Computed values

At the WC level, Ca<sub>3</sub>Hf<sub>2</sub>ZrN<sub>6</sub> (C2/m, no. 12) (remark: doubtful: it includes the strain energy of another functional's geometry) shows an alloy formation enthalpy from the R-3m parent compounds CaHfN<sub>2</sub> and CaZrN<sub>2</sub> of 0.590 meV/atom.